Calculated properties

crystal  case  functional  remark  number of Bader electrons that the electrode gains from the defect  Bader charge of the N atom [e]
N interstitial in a stack of amorphous Ta<sub>2</sub>O<sub>5</sub> between two TiN(001) electrodes with 5.2 more O per nm²  d = 0.8 Å from the electrode's outermost plane, interface 1, 8.6×10¹³ cm^-2  PBEsol  one site in one model  -0.82  -0.83